First-principles data

PBEsol on r2SCAN geometries predicts that Mg$_\text{i}$ diffusion in Ti$_{2}$CN [I4$_{1}$/amd] (alloy with ordered site occupancies) (remark: not checked against measurements) has a migration barrier (along [100]) of 1.07 eV, a migration barrier (in all three dimensions) of 1.33 eV and a solution energy at the highest saddle (against bulk Mg) of 10.03 eV.
TASK predicts that Ga vacancy near the pseudomorphic Al$_{0.25}$Ga$_{0.75}$N/GaN(0001) interface (4.2 Å into Al$_{0.25}$Ga$_{0.75}$N off interface 1, where GaN presents its Ga face (0001) to Al$_{0.25}$Ga$_{0.75}$N, 4×N coordination) (remark: one site in one model; one charge is only metastable; the defect moves or rebonds away from this site; a broken-symmetry spin state; the same calculation in HSE06 missed its lab check) has a transition level above valence band of GaN (+2/+1) of -0.31 eV.
r²SCAN predicts that the H-decorated V_O near the interface between the (001) face of monoclinic HfO$_{2}$ and amorphous SiO$_{2}$ (0.8 Å from interface 2 in m-HfO$_{2}$) (remark: one site in one model; the defect moves or rebonds away from this site; not checked against measurements) has a binding energy (positive if bound) relative to interstitial H 4.7 Å into the monoclinic HfO2 (Fermi level at mid-gap of monoclinic HfO2) of 0.44 eV.
HSE06-D3(BJ)//r2SCAN+rVV10 predicts that the reaction Si4H10(g) → Si2H5* + Si2H5* (dissociative adsorption; the two halves go to facing atoms of two dimer rows) at whichever two nearby dimer atoms give the lowest path (bare Ge and bare Ge) on clean Ge(001) 2×1 (periodic surface cell, 2.56 nm²) (remark: r2SCAN+rVV10 missed its lab check on barriers; a lower path may exist) has an activation barrier (from the adsorbed state) of 1.07 eV, a transition-state energy (relative to the separated reactants) of -0.20 eV, a reverse barrier of 1.85 eV and an overall barrier (largest rise from any state to a later one) of 1.07 eV.